Computed values

DFT-PBEsol run on cubic double perovskite Sr2CrReO6 (remark: doubtful) finished: formation energy from the elements = -2.33 eV/atom
DFT-PBE run on Mn6GaGe in P4/mmm finished: formation energy from the elements = -0.01 eV/atom
DFT-r2SCAN run on Fe4Pd in R-3m (remark: doubtful: it includes the strain energy of another functional's geometry) finished: formation energy from the elements = -0.01 eV/atom
DFT-PBE run on HfSi in Cmmm finished: formation energy from the elements = -0.45 eV/atom; vs experimental value: HfSi (Pnma): formation enthalpy = -34 kcal/mol, or -0.737 eV/atom (298 K, listed as formation energy)
DFT (LDA) run on Sc4InN5 in R-3m (remark: doubtful: it includes the strain energy of another functional's geometry) finished: formation energy from the elements = -1.84 eV/atom
PET-OMat-S (machine-learned potential) run on CrWN2 in P-6m2 finished: formation energy from the elements = -0.41 eV/atom
DFT-r2SCAN run on CuBiO2 in P4mm (remark: doubtful: it includes the strain energy of another functional's geometry) finished: formation energy from the elements = -0.75 eV/atom
DFT (LDA) run on CdZn3O4 in C2/m finished: formation energy from the elements = -1.45 eV/atom
PBE+D3(BJ) run on In2Al2PBi3 in Pmm2 (remark: doubtful: it includes the strain energy of another functional's geometry) finished: formation energy from the elements = 0.03 eV/atom
DFT-r2SCAN run on LaLuSc2O6 in I-42m finished: formation energy from the elements = -3.69 eV/atom
optB86b-vdW run on PbGe5C2 in P3m1 (remark: doubtful: it includes the strain energy of another functional's geometry) finished: formation energy from the elements = 0.41 eV/atom
DFT-PBE run on Mo3VS4Se4 in P3m1 (remark: doubtful: it includes the strain energy of another functional's geometry) finished: formation energy from the elements = -0.75 eV/atom